Calculated properties

G0W0@ωB97X-D3(BJ)//ωB97X-D3(BJ) predicts that gaseous Pt(MeCp)Me2(NH2) (name: amidodimethyl(methylcyclopentadienyl)platinum) (remark: not checked against measurements) has an electron binding energy of occupied level 19, numbered downward from the highest with degenerate levels taken together of 18.4 eV, an electron binding energy of occupied level 20, numbered downward from the highest with degenerate levels taken together of 21.4 eV, an electron binding energy of occupied level 21, numbered downward from the highest with degenerate levels taken together of 21.7 eV, an electron binding energy of occupied level 22, numbered downward from the highest with degenerate levels taken together of 22.7 eV, an electron binding energy of occupied level 23, numbered downward from the highest with degenerate levels taken together of 24.0 eV and an electron binding energy of occupied level 24, numbered downward from the highest with degenerate levels taken together of 25.0 eV.